Q: What does DFT-HSE06 give for Ga3In5O12 in P6_3/mmc?
A: The total magnetic moment per atom is 0.00 μB per atom.